crystal; space group; system; method; remark; E_surf [J/m^2]
GaKSe2; I4/mcm; (211) surface; r²SCAN+rVV10; -; 0.41
C5HfMo3Sc; P6_3mc; (20-23) surface; r²SCAN; -; 2.65
TbYB4; P6/mmm; (11-22) surface; r²SCAN+rVV10; -; 2.19
Ba16CaPt7O24; Amm2; (100) surface; r²SCAN; -; 0.52
O8P2SrZr; P-1; (021) surface; r²SCAN; perhaps lowered by a distortion; 0.78
CsF3Tl; Fm-3m; (100) surface; r²SCAN+rVV10; -; 0.33
Ba7KSb3Te3; R3; (02-21) surface; r²SCAN+rVV10; -; 0.58
BiCsTe2; R-3m; (10-14) surface; r²SCAN+rVV10; -; 0.26